- Ni8Cd [I4/mmm]: MACE-MPA-0 (machine-learned potential) average volume per atom 11.8 Å3/atom
- ordered MgS0.25Se0.25Te0.5 [C2/m]: DFT-PBEsol average volume per atom 22.2 Å3/atom
- ordered Rb2Cd0.5Zn0.5Sn [C2/m]: SG4 average volume per atom 39.4 Å3/atom
- PtMo2Se2Te4 [P-6m2], -2% (0001) biaxial strain: rev-vdW-DF2 average volume per atom 24.4 Å3/atom
- Al2In4SbPAs4 [Cm]: r2SCAN+rVV10 average volume per atom 26.7 Å3/atom
- ordered Mg0.5Zn0.5O [Pmmn]: DFT-PBEsol average volume per atom 9.5 Å3/atom
- ordered CaMg0.5Hg0.5Bi2 [I-4m2]: MACE-MPA-0 (machine-learned potential) average volume per atom 30.1 Å3/atom
- Mn2Hf3Si4 [C2/m], +1.5% (001) biaxial strain: DFT-PBEsol average volume per atom 15.3 Å3/atom
- Al4B3P3As4 [R3m], [0001] axis strained uniaxially by -0.75%: DFT-PBEsol average volume per atom 17.8 Å3/atom
- Ba2MgF6 [I4/mmm]: DFT-PBEsol average volume per atom 14.7 Å3/atom
- Cd2ZnS3 [P3m1]: DFT-r2SCAN average volume per atom 23.3 Å3/atom
- Nb2Rh2In [I4/mmm]: DFT-HSE06 (remark: doubtful: it relaxed to a cell whose proportions differ from the given one's by over 8%) average volume per atom 16.8 Å3/atom
- Sr3Al3Si2SbO14 [P321], -1.5% (0001) biaxial strain: DFT-PBEsol average volume per atom 12.5 Å3/atom
- Y2ZnAl [P4/mmm]: PET-OMat-S (machine-learned potential) average volume per atom 23.2 Å3/atom
- CeFe2In3 [P6/mmm]: PET-OMat-S (machine-learned potential) average volume per atom 21.4 Å3/atom
- In5AlP4Sb2 [Cm], -0.5% uniaxial strain along [010]: optPBE-vdW average volume per atom 28.8 Å3/atom